| Formula | Space group | Case | Functional | Remark | Result | experiment |
|---|---|---|---|---|---|---|
| alpha-quartz germania(0001) surface | P3₁21 | slab thickness = 7.5 Å | LDA | - | average nearest-neighbor distance 1.761 Å; geometric slab thickness excluding atomic radii 5.514 Å; closest atom–atom distance 1.733 Å | - |
| hexagonal InGaO3 | P63/mmc | (10-10) surface, 11.4 Å film | HSE06@PBE | - | electron affinity 4.43 eV | - |
| NbVO₅(100) surface | Pmn2₁ | slab thickness = 3.7 Å | PBE | - | ionization potential 7.05 eV | - |
| MgZn₃O₄ | P3m1 | neutral vacancy on the Mg sublattice, 32-atom supercell, elemental reference states | MACE-MPA-0 (machine-learned potential) | - | defect formation energy 6.89 eV | - |
| GST-225 (Ge₂Sb₂Te₅) | Cm | - | r2SCAN | - | lattice parameter a 13.56 Å; b lattice parameter 6.065 Å; c 9.588 Å; mass per unit volume 5.951 g cm⁻³; average nearest-neighbor distance 2.816 Å; β (conventional cell) 133.4 degrees | Ge2Sb2Te5 (phase not stated): density 6.15 g/cm³ (approximate) |
| VSnS₄ | P2/m | - | PET-OMat-S (machine-learned potential) | doubtful: it includes the strain energy of another functional's geometry | ΔH_f -0.50 eV/atom | - |
| MnAu₄ | I4/m | - | SevenNet-0 (machine-learned potential) | doubtful: it relaxed to a cell whose proportions differ from the given one's by over 8% | average volume per atom 17.3 Å³ per atom | - |
| TaWN₂(11-20) surface | P-6m2 | slab thickness = 8.7 Å | PBEsol | - | vacuum work function 4.52 eV | - |
| cubic vanadium monocarbide | - | - | LDA | - | density of states within about 0.2 eV of the Fermi energy 0.552 states/eV per atom; average Fermi velocity 4.730 10⁵ m/s | - |
| β-germanium(IV) nitride(0001) surface | P6₃/m | slab thickness = 7.7 Å | PET-OMAD-S (machine-learned potential) | - | surface energy γ 2.10 J m⁻² | - |
| Cd₂HgSeTe₂ | P3m1 | - | Stillinger-Weber (force field) | without LO-TO splitting | maximum zone-center phonon frequency (no LO-TO splitting) 221 cm⁻¹ | - |
| ZnHgSeTe | R3m | neutral vacancy on the Hg sublattice, 28-atom supercell, elemental reference states | revPBE+D3(BJ) | doubtful: it includes the strain energy of another functional's geometry | defect formation energy 1.09 eV | - |